r2SCAN gives the (11-20) surface of AuCu5Sn6 (R-3) (10.8 Å film) a density of states N(E) averaged over approximately E$_{F}$ ± 0.2 eV of 0.405 states/eV per atom.

PBEsol gives a (110)-oriented surface of PtPd$_{8}$As$_{2}$ (C2/m) (3.8 Å film) an electron work function of 4.76 eV.